Simulation summary

- Y6NiPdAg4 intermetallic (C2/m): AM05 (remark: doubtful: it includes the strain energy of another functional's geometry) formation energy referenced to the P-3m1 phases of Y3PdAg2 and Y3NiAg2 -0.939 meV/atom